DFT results

At the DFT (r2SCAN) level, BaMnAm2S5 in No. 140 shows an E_f of -1.90 eV per atom.
According to DFT (r2SCAN), TaV3W4 in Pmmm has an E_f of -0.06 eV per atom.
At the DFT (r2SCAN) level, Ti6NbRh5 in No. 71 shows an E_f of -0.73 eV per atom.
According to DFT (r2SCAN), Ag2AuIn in No. 119 has an E_f of -0.12 eV per atom.
According to DFT (r2SCAN), RhIrIn2 in No. 123 has an E_f of -0.33 eV per atom.
According to DFT (r2SCAN), La2Rh4ZnAs3 in No. 115 has an E_f of -1.00 eV per atom.
At the r2SCAN+rVV10 level, Na4Y3BiTe8 in No. 166 shows an E_f of -1.34 eV per atom.
According to DFT (r2SCAN), Cu4Al in I4/m has an E_f of -0.16 eV per atom.
At the DFT (r2SCAN) level, Ir2FeGa in No. 225 shows an E_f of -0.35 eV per atom.
At the DFT (r2SCAN) level, Y2Pt4Al3 in No. 64 shows an E_f of -1.26 eV per atom.
According to DFT (r2SCAN), Sr4Pd4Sn3 in C2/c has an E_f of -0.80 eV per atom.
According to DFT (r2SCAN), NaSc(CN2)2 in No. 60 has an E_f of -0.84 eV per atom.